First-principles data

SrRuNiO<sub>6</sub>(11-20) surface (P312, trigonal), film thickness 5.0 Å; SevenNet-l3i5 (machine-learned potential); surface energy: 0.63 J/m2
Zr<sub>5</sub>AlSb<sub>3</sub> (P6<sub>3</sub>/mcm, hexagonal), Sn<sub>Al</sub> defect, 1/4 substitution; HISS; density of states within about 0.4 eV of the Fermi level: 0.347 states/eV per atom
Hf<sub>3</sub>TaRu<sub>4</sub> (P4/mmm, tetragonal), neutral V<sub>Ru</sub> defect (14-fold site), 32 atoms per supercell; r²SCAN+SOC (remark: doubtful); density of states within about 0.4 eV of the Fermi level: 0.413 states/eV per atom
Mg<sub>3</sub>SnSe<sub>4</sub> (I-42m, tetragonal); PET-MAD-S 1.6 (machine-learned potential); lowest optical phonon at the zone centre (negative if imaginary): 54.16 cm⁻¹
TiMo (Pm-3m); AM05; density of states within about 0.4 eV of the Fermi level: 1.470 states/eV per atom; energy of mixing from Mo and Ti in the Im-3m structure: -81.36 meV/atom
Pt<sub>8</sub>Ag(0001) surface (P-31m, trigonal), film thickness 6.8 Å; DFT-PBEsol; density of states within about 0.2 eV of the Fermi level: 2.160 states/eV per atom
ZrNiGe (Pnma), (010) surface, 5.8 Å film; r²SCAN+rVV10; density of states within about 0.2 eV of the Fermi level: 0.912 states/eV per atom
Ag1 F6 Fr2 Ga1 (Fm-3m, #225), neutral fluorine vacancy, 30-atom cell; hybrid DFT (HSE06) (remark: doubtful); net spin moment of the cell: 0.500 μB; largest spin moment on one atom: 0.144 μB
U<sub>2</sub>SbN<sub>2</sub>(11-20) surface (P-3m1, trigonal), film thickness 5.7 Å; rev-vdW-DF2+SOC; density of states within about 0.2 eV of the Fermi level: 1.889 states/eV per atom
AgAlSe<sub>2</sub>O<sub>8</sub> (C2/m, monoclinic), Zn<sub>Al</sub> defect, 1/4 substitution; DFT (LDA) (remark: doubtful: it includes the strain energy of another functional's geometry); substitution energy: 5.03 eV
Na<sub>2</sub>PbMnCl<sub>6</sub> (R3, rhombohedral), neutral Mn<sub>Cl</sub> defect (site 2 of 2), 30 atoms per supercell; DFT (r2SCAN); net spin moment of the cell: 19 μB; largest spin moment on one atom: 4.551 μB
Ba<sub>2</sub>Pt<sub>4</sub>Ga<sub>3</sub>Sb (C222, orthorhombic), Y<sub>Ba</sub> defect, 1/6 substitution; r²SCAN+D3(BJ)-ATM; substitution energy: -0.18 eV
Ta2C (P-31m), (10-10) surface, 17.1 Å film; PET-OMat-S (machine-learned potential); surface energy: 3.12 J/m2
IrPt2S6 (C2/m), sheet, 1 layer; HSE06+D3(BJ); calculated band gap: 0.00 eV
NiRe<sub>2</sub>O<sub>8</sub> (P-3m1, trigonal), nanosheet, N = 2 layers; r²SCAN+rVV10; mean distance to the nearest neighbour: 1.746 Å; height between the outermost atoms: 12.88 Å; mean spacing of the layers: 6.042 Å
Rh<sub>2</sub>In<sub>9</sub>(001) surface (P2<sub>1</sub>/c, monoclinic), film thickness 14.5 Å; BEEF-vdW; calculated band gap: 0.00 eV